Calculated properties

We ran RPBE//rev-vdW-DF2 on Ir(cyclo[CH2CHCHCHCHCH])(MeCp) adsorbed on Ir(211) (remark: the same calculation in rev-vdW-DF2 missed its lab check; a pose with a barely broken bond is lower; some starts fell apart, so it may be short-lived) and found that its E_f [reference phases: Ir(s), CH4(g), H2(g)] is 12.47 eV.
We ran rev-vdW-DF2 on cyclic surface species [CH2CH2CH2CH2CH] on the Al termination of RuAl(100) (remark: this method missed its lab check) and found that its formation energy referenced to gas-phase CH4 and H2 is 3.27 eV.
When CH2CNHCH2 adsorbed on Rh(111) is calculated with RPBE//rev-vdW-DF2 (remark: the same calculation in rev-vdW-DF2 missed its lab check), the ΔE_f (vs. CH4(g), NH3(g), H2(g)) is 4.29 eV.
We ran rev-vdW-DF2 on MoH adsorbed on the Mo (321) facet (remark: this method missed its lab check) and found that its E_f relative to Mo(s) and H2(g) is -0.16 eV.
We ran r2SCAN on Cl interstitial in 1:1:4 (In:Ga:Zn) amorphous In-Ga-Zn oxide (at a site where it relaxes in charge state -1 to a chloride ion with Cl–Zn bond lengths of 2.49, 2.59 and 2.60 Å, Fermi level at the CBM, relative to ½Cl2) (remark: a learned potential made the glass; not checked against measurements; one site in one model) and found that its E_form, charge state -1 is -0.98 eV.
When the Cl_O defect in a-In-Zn-O (In/Zn = 1/3) (site: O, original neighbors: In 2.08 Å, In 2.11 Å, Zn 2.15 Å, In 2.35 Å, Fermi level: CBM, reference states: ½Cl2 and ½O2) is calculated with HISS (remark: a learned potential made the glass; not checked against measurements; one site in one model; in a larger cell the conduction band may take its electrons), the E_form, charge state -1 is 4.55 eV.
When H at an interstitial site near the interface between (001)-oriented silicon and its SiO2 overlayer in model 3 (8.3 Å into the Si from interface 1, bonded to 2 Si at charge +1, bonded to 1 Si at charge -1, Fermi level at the VBM of Si, against H2 molecules) is calculated with HSE06 (remark: one site in one model; not checked against measurements), the E_form(q = +1) is 0.88 eV, the E_form(q = 0) is 1.75 eV and the E_form(q = -1) is 2.40 eV.
When CHCH(O)CHCHC adsorbed on the W (110) facet is calculated with optB88-vdW//rev-vdW-DF2 (remark: the same calculation in rev-vdW-DF2 missed its lab check), the ΔE_f (vs. CH4(g), H2O(g), H2(g)) is 3.27 eV.
We ran optB88-vdW//rev-vdW-DF2 on cyclo[C(C(CH)(CH3))CHCHC(CH3)(O)CHCH]* on Ru(10-11) (remark: the same calculation in rev-vdW-DF2 missed its lab check) and found that its ΔE_f (vs. CH4(g), H2O(g), H2(g)) is 7.23 eV.
We ran DD-PBE0 on F interstitial in amorphous InGaZnO4 (fluoride site at q = -1, F–In bond lengths 2.21 and 2.32 Å, Fermi level at the CBM, referenced to ½F2) (remark: a learned potential made the glass; not checked against measurements; one site in one model) and found that its E_form, charge state -1 is -3.42 eV.
When the O-site F dopant in amorphous InGaZnO (In/Ga/Zn = 2/1/2) (E_F at CBM, vs. ½F2 and ½O2, original O-site coordination: 1 Zn (1.97 Å) + 2 In (2.04, 2.09 Å)) is calculated with HSE06 (relaxed in HSE06) (remark: a learned potential made the glass; not checked against measurements; one site in one model), the E_form, charge state +1 is -1.40 eV and the E_form, charge state -1 is 1.45 eV.
We ran r2SCAN on an interstitial O2 molecule in amorphous In-Zn oxide (In:Zn = 2:1) (at a site beside a void where it rests at charge 0 as a triplet O2 molecule, with O bonded to Zn at 2.20 Å, and O bonded to Zn at 2.22 Å, Fermi level at the conduction band minimum, against O2 gas) (remark: a learned potential made the glass; not checked against measurements, and a related check on crystals missed; without dispersion; one site in one model; includes a lasting rearrangement of the glass) and found that its E_form, charge state -1 is 0.30 eV.
When TiCl on Al-terminated γ-TiAl(110) is calculated with RPBE//rev-vdW-DF2 (remark: the same calculation in rev-vdW-DF2 missed its lab check), the E_f [reference phases: Ti(s), HCl(g), H2(g)] is -1.58 eV.
When the self-trapped-hole peroxide state (q = +2) in a-In-Ga-Zn-O with In:Ga:Zn = 1:2:1 (location: within a few Å of O (VBM site), original bonds: Zn 1.89 Å, Zn 1.92 Å, Zn 1.94 Å, Fermi level: CBM, reference: defect-free film) is calculated with HSE06 (remark: a learned potential made the glass; not checked against measurements, and a related check on crystals missed; one site in one model; includes a lasting rearrangement of the glass), the E_form, charge state +2 is 4.07 eV.
We ran RPBE//rev-vdW-DF2 on AlClI3 adsorbed on Al-terminated Al3Ta(110) (remark: the same calculation in rev-vdW-DF2 missed its lab check; a bond is so stretched that an adsorbate may be little more than its pieces) and found that its formation energy (reference phases: Al(s), HCl(g), HI(g), H2(g)) is -4.82 eV.
We ran HSE06 on oxygen vacancy (V_O) in amorphous indium gallium oxide with In:Ga = 3:1 (mean over 6 sites with 4 In around the O site, Fermi level at the conduction band minimum, against ½O2) (remark: a learned potential made the glass; not checked against measurements; some of its traps are shallow in r2SCAN, and may ionise in a larger cell) and found that its E_form, charge state 0 is 3.28 eV.
When adsorbed CH3N(CH3)CH2CN(CH3)CH3 on Al/Ni-terminated NiAl(110) is calculated with rev-vdW-DF2 (remark: this method missed its lab check), the ΔE_f (vs. CH4(g), NH3(g), H2(g)) is 5.39 eV.
We ran HSE06 on the F_O defect in a-In-Zn-O (In/Zn = 1/2) (former O site (originally 3 × Zn at 1.92/1.99/2.08 Å, 1 × In at 2.10 Å), E_F at CB edge, vs. 1/2 F2 and 1/2 O2) (remark: a learned potential made the glass; not checked against measurements; one site in one model) and found that its E_form, charge state -1 is 0.93 eV.
When CH2N adsorbed on Ni(111) is calculated with optB88-vdW//rev-vdW-DF2 (remark: the same calculation in rev-vdW-DF2 missed its lab check), the ΔE_f (vs. CH4(g), NH3(g), H2(g)) is 1.06 eV.
When atomic P adsorbed on Si-terminated hexagonal MoSi2(10-11) is calculated with RPBE//rev-vdW-DF2 (remark: the same calculation in rev-vdW-DF2 missed its lab check), the formation energy referenced to gas-phase PH3 and H2 is -0.94 eV.
We ran DD-PBE0 on an interstitial H2 molecule in amorphous Ga-Zn oxide (Ga:Zn = 5:1) (mean over sites beside voids, Fermi level at the conduction band minimum, against H2 gas) (remark: a learned potential made the glass; not checked against measurements) and found that its formation energy of molecular H2 (q = 0) is 0.27 eV.
When SiH adsorbate on Ru/Si-terminated RuSi(110) in the CsCl structure is calculated with RPBE//rev-vdW-DF2 (remark: the same calculation in rev-vdW-DF2 missed its lab check), the formation energy referenced to gas-phase SiH4 and H2 is -0.09 eV.
We ran RPBE//rev-vdW-DF2 on Mo(NH2)I2 adsorbed on Mo/N-terminated β-Mo2N(001) (remark: the same calculation in rev-vdW-DF2 missed its lab check; the program warned about an electronic state) and found that its formation energy (reference phases: Mo(s), HI(g), NH3(g), H2(g)) is -2.73 eV.
When Si(CH3)(OCH(CH2N(CH3)2)(CH3)) adsorbed on Cu(111) is calculated with rev-vdW-DF2 (remark: this method missed its lab check), the formation energy with gas-phase CH4, SiH4, H2O, NH3 and H2 molecules as reference is 2.98 eV.
When one H sitting in an O vacancy of amorphous Ga-Zn oxide having Ga:Zn = 1:1 (averaged over 9 sites coordinated by 2 Ga and 1 Zn, E_F at the CBM, referenced to ½O2 and ½H2) is calculated with HSE06 (remark: a learned potential made the glass; not checked against measurements; some of its traps are shallow in r2SCAN, and may ionise in a larger cell), the E_form, charge state -1 is 4.01 eV.
We ran optB88-vdW//rev-vdW-DF2 on adsorbed CNC(CH3)NC on Co/Si-terminated CoSi(100) (remark: the same calculation in rev-vdW-DF2 missed its lab check) and found that its ΔE_f (vs. CH4(g), NH3(g), H2(g)) is 6.08 eV.